- Re substituting for Mo at the Σ3 (111)[1-10] symmetric tilt grain boundary in bcc Mo, 1 Re per 0.17 nm² of GB, tension ⊥ GB, 0 K, fixed lateral cell, 30-site bicrystal, min. lateral size 4.5 Å, GB–GB distance 14 Å: r²SCAN (remark: not checked against measurements; too small to tell from the scatter between runs) relative change in theoretical tensile strength from the clean GB -0.9 %
- Σ = 5 (310) symmetric tilt boundary about [001] in fcc copper decorated with substitutional antimony, 1 Sb per 0.20 nm² of GB, tension ⊥ GB, 0 K, fixed lateral cell, 40-site bicrystal, min. lateral size 3.6 Å, GB–GB distance 12 Å: GGA-PBEsol (remark: not checked against measurements) relative change in theoretical tensile strength from the clean GB -21.1 %
- interstitial O at the Σ7 (321)[-111] symmetric tilt grain boundary in bcc W, 1 O per 0.38 nm² of GB, tension ⊥ GB, 0 K, fixed lateral cell, 60-site bicrystal, min. lateral size 5.5 Å, GB–GB distance 13 Å: RPBE (remark: not checked against measurements) relative change in theoretical tensile strength from the clean GB -15.4 %